DFT results

[PET-MAD-S 1.6 (machine-learned potential)] BaPb3 (0001) surface in No. 166, 22.6 Å thick: surface energy per unit area = 0.31 J/m^2
[SevenNet-l3i5 (machine-learned potential)] magnesium metasilicate (100) surface in No. 12, 10.3 Å thick: surface energy per unit area = 0.93 J/m^2
[DFT-r2SCAN] B2PSb (11-20) surface in No. 156, 3.5 Å thick (remark: doubtful: it includes the strain energy of another functional's geometry): surface energy per unit area = 0.74 J/m^2
[SCAN] hexagonal lithium zinc antimonide (10-10) surface in No. 186, 3.9 Å thick (remark: doubtful: it includes the strain energy of another functional's geometry): surface energy per unit area = 0.77 J/m^2